Simulation summary

compound & space group & functional & density of states within about 0.4 eV of the Fermi level [states/eV per atom] \\
\hline
Ti2TaAg3Al6 & I4mm & r2SCAN & 0.582 \\